PBEsol on r2SCAN+rVV10 geometries gives a substrate-free film of 4 cation layers cut parallel to (110) from crystalline TiO2 of the α-PbO2 structure type (Pbcn) (indexed on a 4.5 × 5.5 × 4.9 Å cell, bare) (remark: not checked against measurements; these methods wrongly put other TiO2 phases below rutile) a relative energy E_rel (bulk P42/mnm rutile = 0) of 255.5 meV per cation and a bulk energy of the corresponding polymorph with respect to rutile (P42/mnm) of -23.0 meV per cation.